Computed values

Q: What does LAK on r2SCAN geometries give for an In atom (bonded to 6 O; 2.89 Å from the defect) at an O vacancy holding one H (charge +1; as H on metal; the missing O was bonded to 2 In, 1 Ga and 1 Zn; nearest metals Ga at 1.7 Å, Zn at 2.0 Å, In at 2.6 Å, In at 2.9 Å and Ga at 3.2 Å) in a-InGaZnO4 at a low density of 5.53 g/cm³ (remark: such values missed their lab check, which had only other elements; a learned potential made the glass; the sign means little, as η is near 1)?
A: The ¹¹⁵In nuclear quadrupole coupling constant (C_Q) is 187 MHz.